First-principles data

At the r2SCAN meta-GGA level, tetragonal ScGa₂AlN₄ (P4̄2m) shows a cell parameter a of 4.590 Å, a c-axis length of 4.525 Å, a density of 4.658 g/cm^3, a ⟨d_NN⟩ of 1.943 Å, a minimum distance from Al to its nearest neighbors of 1.907 Å and a longest Al bond length in the first coordination shell of 1.907 Å. At the DFT (PBEsol) level, cubic PdRhIn₂ (Fm3̄m) (remark: without LO-TO splitting) shows a maximum zone-center phonon frequency (no LO-TO splitting) of 161 cm^-1.